Simulation summary

F-43m GaP host with selenium incorporated at 1.56% of the phosphorus lattice positions (3.9×10²⁰ cm⁻³), periodic dopants in charge state q = 0, undoped lattice parameters from r2SCAN, w/o SOC by r²SCAN (remark: not checked against measurements) => ΔE<sub>VBM</sub> (doped minus undoped, host cores aligned) -0.027 eV, band-unfolding weight of the VBM state 99 %, selenium character of the valence band edge 0.7 %, doping-induced conduction band edge shift (aligned at the host cores) -0.038 eV, spectral weight retained by the conduction band edge 93 %, Se share of the CB edge 2.1 %
F-43m AlSb host with cadmium incorporated at 1.56% of the aluminum lattice positions (2.7×10²⁰ cm⁻³), regular array of uncharged dopant atoms, r2SCAN+rVV10-optimized cell of the undoped host, spin-orbit effects omitted by LAK on r2SCAN geometries (remark: not checked against measurements) => ΔE<sub>VBM</sub> (doped minus undoped, host cores aligned) 0.087 eV, band-unfolding weight of the VBM state 86 %, cadmium character of the valence band edge 2.6 %, doping-induced conduction band edge shift (aligned at the host cores) 0.023 eV, spectral weight retained by the conduction band edge 99 %, Cd share of the CB edge 0.4 %
AlP (F-43m) with a substitutional germanium concentration of 1.5×10²¹ cm⁻³ (6.25% of the aluminum sublattice), periodic dopants in charge state q = 0, undoped lattice parameters from r2SCAN, w/o SOC by r²SCAN (remark: not checked against measurements; its carriers are neither clearly free nor bound) => ΔE<sub>VBM</sub> (doped minus undoped, host cores aligned) -0.048 eV, band-unfolding weight of the VBM state 99 %, germanium character of the valence band edge 1.0 %, doping-induced conduction band edge shift (aligned at the host cores) -0.057 eV, spectral weight retained by the conduction band edge 99 %, Ge share of the CB edge 6.5 %
2H-WS<sub>2</sub> (space group P63/mmc) doped with 2.3×10²¹ cm⁻³ iodine occupying 6.25% of the sulfur sites, bulk layered structure, periodically repeated neutral impurities, r2SCAN+rVV10 lattice of the pure host, spin-orbit coupling not included by HSE06 on r2SCAN+rVV10 geometries (remark: not checked against measurements; its carriers are neither clearly free nor bound) => ΔE<sub>VBM</sub> (doped minus undoped, host cores aligned) -0.020 eV, band-unfolding weight of the VBM state 94 %, iodine character of the valence band edge 0.5 %
GaAlAs<sub>2</sub> (P-4m2) doped with magnesium to 6.8×10²⁰ cm⁻³ (6.25% of the aluminum sites), atomically ordered alloy, neutral dopants on a regular lattice, r2SCAN cell of the dopant-free crystal, SOC off by TASK on r2SCAN geometries (remark: not checked against measurements) => ΔE<sub>VBM</sub> (doped minus undoped, host cores aligned) 0.071 eV, band-unfolding weight of the VBM state 97 %, magnesium character of the valence band edge 0.5 %, doping-induced conduction band edge shift (aligned at the host cores) 0.044 eV, spectral weight retained by the conduction band edge 98 %, Mg share of the CB edge 0.1 %
MgZnO2 (Pmc21) with Cl on 3.12% of the O sites (1.3×10²¹ cm⁻³), ordered alloy, periodic array of neutral dopants, site beside 2 Mg and 2 Zn, at the undoped r2SCAN lattice, site symmetry m, no spin-orbit coupling by TASK on r2SCAN geometries (remark: not checked against measurements; another form is close in energy, and other methods may prefer it) => ΔE<sub>VBM</sub> (doped minus undoped, host cores aligned) -0.042 eV, band-unfolding weight of the VBM state 92 %, chlorine character of the valence band edge 0.3 %, doping-induced conduction band edge shift (aligned at the host cores) -0.056 eV, spectral weight retained by the conduction band edge 98 %, Cl share of the CB edge 1.5 %
InN (P63mc) with Te on 1.39% of the N sites (4.5×10²⁰ cm⁻³), periodic array of neutral dopants, at the undoped r2SCAN lattice, no spin-orbit coupling by TASK on r2SCAN geometries (remark: not checked against measurements) => ΔE<sub>VBM</sub> (doped minus undoped, host cores aligned) -0.004 eV, band-unfolding weight of the VBM state 97 %, tellurium character of the valence band edge 1.3 %, doping-induced conduction band edge shift (aligned at the host cores) -0.015 eV, spectral weight retained by the conduction band edge 98 %, Te share of the CB edge 0.5 %
3C polytype of SiC (F-43m) with vanadium substituting for 3.12% of the silicon at a dopant density of 1.5×10²¹ cm⁻³, periodically repeated neutral impurity with -42m point symmetry, at the pure host's r2SCAN lattice constants, SOC not included by r²SCAN (remark: not checked against measurements; another form is close in energy, and other methods may prefer it) => ΔE<sub>VBM</sub> (doped minus undoped, host cores aligned) -0.113 eV, band-unfolding weight of the VBM state 94 %, vanadium character of the valence band edge 2.6 %, exchange splitting of the valence band maximum (minority minus majority spin) 0.009 eV, doping-induced conduction band edge shift (aligned at the host cores) -0.003 eV, spectral weight retained by the conduction band edge 89 %